According to rev-vdW-DF2, ScNaF₄ [No. 123] (remark: doubtful) has an orientationally averaged effective hole mass (harmonic average) of 2.278 m_e. According to OFR2, Sr2MgCrO6 [I4/m] has a calculated direct gap Eg,dir of 0.384 eV. At the PET-MAD-S 1.6 (machine-learned potential) level, KAuH₂ [No. 166] (remark: doubtful: it relaxed to a cell whose proportions differ from the given one's by over 8%) shows an E_form of -0.24 eV per atom. According to TASK, Zr₃S₂Se₄ [No. 156] has an orientationally averaged effective hole mass (harmonic average) of 0.333 m_e. According to DFT-PBEsol, Ag₂Cu₄AsPS₈ [No. 6] has a compression modulus of 80 GPa. At the DFT (r2SCAN) level, Li₄CdN₂ [No. 166] shows a cell volume per atom of 10.9 A^3/atom. According to r2SCAN+SOC, CaIrSn [No. 129] has a cell volume per atom of 23.1 A^3/atom. According to HSE06+BSE, spinel zinc gallate has an index of refraction at 589 nm (excitons included) of 1.990. Experiment gives it a refractive index of 1.948 (spinel, single crystal, at 600 nm, ellipsometry). At the optB88-vdW level, ScNbS₄ [No. 13] shows a calculated energy band gap of 0.18 eV. At the DFT-PBEsol level, TiHg₂Cu₃ [No. 164] shows a compression modulus of 129 GPa. At the hybrid DFT (HSE06) level, Zr₂N₂Se [No. 194] (at p = 12 GPa) shows a calculated direct gap Eg,dir of 2.541 eV. At the WC level, MgCdCa₂O₄ [No. 160] shows a calculated direct gap Eg,dir of 1.550 eV.